intermediate in the aqueous oxidation of the Ge-Ge bond of Ge(OGeH3)2(GeH3)-GeH3 (a cluster model of germanium under its native oxide) by peracetic acid, 3 further explicit waters, etchant at 1 mol/L, multistep oxidation; at this point: adduct
functional: ωB97M-V/SMD//B3LYP-D4
WBI of the Ge–Ge bond to the leaving group: 0.93
partial charge on the central Ge from IAO population analysis: 0.86 e
IAO partial charge of the leaving germanium atom: 0.28 e

the first intermediate in the aqueous oxidation of the Ge-Ge bond of GeH(GeH3)(OH)-GeH3 (a cluster model of germanium) by H2SO5, 3 further explicit waters, etchant at 1 mol/L, its parts already together, multistep oxidation; at this point: adduct
functional: ωB97M-V/SMD//B3LYP-D4
WBI of the Ge–Ge bond to the leaving group: 0.97
partial charge on the central Ge from IAO population analysis: 0.50 e
IAO partial charge of the leaving germanium atom: 0.31 e

first transition state in the aqueous cleavage of the Ge-Ge bond of GeH3-GeH3 (a cluster model of germanium) by water (helped by H3PO4), 3 further explicit waters, etchant at 1 mol/L, direct path with no adduct; at this point: Ge-O forms, Ge-Ge breaks and H transfer
functional: ωB97M-V/SMD//B3LYP-D4
WBI of the Ge–Ge bond to the leaving group: 0.20
partial charge on the central Ge from IAO population analysis: 0.73 e
IAO partial charge of the leaving germanium atom: -0.33 e
WBI(Ge–O, forming): 0.59

the transition state in the aqueous cleavage of the Ge-Ge bond of GeH(GeH3)(OH)-GeH3 (a cluster model of germanium) by acid hydrolysis with H3O⁺, 3 further explicit waters, etchant at 1 mol/L, direct path with no adduct; at this point: Ge-O forms, Ge-Ge breaks and H transfer
functional: ωB97M-V/SMD//B3LYP-D4
WBI of the Ge–Ge bond to the leaving group: 0.12
partial charge on the central Ge from IAO population analysis: 0.97 e
IAO partial charge of the leaving germanium atom: -0.33 e
WBI(Ge–O, forming): 0.63

the first intermediate in the aqueous cleavage of the Ge-Ge bond of Ge(GeH3)2(OH)-GeH3 (a cluster model of germanium) by NH2O⁻, 3 further explicit waters, etchant at 1 mol/L, associative path; at this point: adduct
functional: ωB97M-V/SMD//B3LYP-D4
WBI of the Ge–Ge bond to the leaving group: 0.95
partial charge on the central Ge from IAO population analysis: 0.47 e
IAO partial charge of the leaving germanium atom: 0.25 e

first transition state in the aqueous cleavage of the Ge-Ge bond of Ge(OH)3-GeH3 (a cluster model of germanium) by HF2⁻ with NH4⁺, 3 further explicit waters, etchant at 1 mol/L, its parts already together, associative path; at this point: Ge-F forms and H transfer
functional: ωB97M-V/SMD//B3LYP-D4
WBI of the Ge–Ge bond to the leaving group: 0.91
partial charge on the central Ge from IAO population analysis: 1.35 e
IAO partial charge of the leaving germanium atom: 0.27 e
WBI(Ge–F, forming): 0.09

first transition state in the aqueous oxidation of the Ge-Ge bond of GeH(OH)2-GeH3 (a cluster model of germanium) by H2O2 with HF, 3 further explicit waters, etchant at 1 mol/L, its parts already together, multistep oxidation; at this point: Ge-O forms and H transfer
functional: ωB97M-V/SMD//B3LYP-D4
WBI of the Ge–Ge bond to the leaving group: 0.94
partial charge on the central Ge from IAO population analysis: 1.00 e
IAO partial charge of the leaving germanium atom: 0.34 e
WBI(Ge–O, forming): 0.17